How well do first-principles methods describe Mo2BC (Cmcm)?

### Debye temperature
| source | value | notes |
|---|---|---|
| lab | 529 K | orthorhombic, polycrystal, calorimetric, computed per mole of Mo atoms, not per all atoms |
| LDA | 736 K | calculated |
| PBEsol | 727 K | calculated |
| PBE | 706 K | calculated |
| HSE06 | 754 K | calculated |
| r2SCANh | 742 K | calculated |
| B3LYP | 704 K | calculated |
| RPBE | 696 K | calculated |
| BEEF-vdW | 705 K | calculated |
| PBE0 | 757 K | calculated |
| r2SCAN+rVV10 | 727 K | calculated |
| HSE06+D3 | 782 K | calculated |
| SCAN | 718 K | calculated |
| rev-vdW-DF2 | 708 K | calculated |
| r2SCAN | 721 K | calculated |

### Superconducting temperature
| source | value | notes |
|---|---|---|
| lab | 7.2 K | orthorhombic, onset |
| isotropic Eliashberg theory in r2SCAN | 9.1 K | calculated |
| r2SCAN, by McMillan's formula | 9.9 K | calculated |
| r2SCAN, by Allen and Dynes formula | 10 K | calculated |
| r2SCAN | 9.1 K | calculated |
| anisotropic Eliashberg theory in r2SCAN | 13.6 K | calculated |

### Young's modulus
| source | value | notes |
|---|---|---|
| lab | 460 GPa | orthorhombic |
| LDA | 517 GPa | calculated |
| SCAN | 490 GPa | calculated |
| r2SCAN+D3 | 507 GPa | calculated |
| PBEsol | 504 GPa | calculated |
| HSE06+D3 | 580 GPa | calculated |
| r2SCAN+D4 | 504 GPa | calculated |
| HSE06 | 535 GPa | calculated |
| revPBE | 458 GPa | calculated |
| PBE | 469 GPa | calculated |
| revPBE+D3 | 523 GPa | calculated |
| RPBE | 454 GPa | calculated |
| revTPSS | 502 GPa | calculated |
| PBE0 | 540 GPa | calculated |
| r2SCAN | 491 GPa | calculated |

### Density
| source | value | notes |
|---|---|---|
| lab | 8.74 g/cm³ | from unit cell |
| PBE | 8.56 g/cm³ | calculated |
| r2SCAN+rVV10 | 8.67 g/cm³ | calculated |
| r2SCAN | 8.63 g/cm³ | calculated |
| PBEsol | 8.76 g/cm³ | calculated |

### Band gap
| source | value | notes |
|---|---|---|
| lab | 0 eV | a metal, no gap |
| r2SCAN+rVV10 | 0.00 eV | calculated |
| r2SCAN | 0.00 eV | calculated |
| BEEF-vdW | 0.00 eV | calculated |
| PBE | 0.00 eV | calculated |
| r2SCAN+SOC | 0.00 eV | calculated |
| PBEsol | 0.00 eV | calculated |
| HSE06 | 0.00 eV | calculated |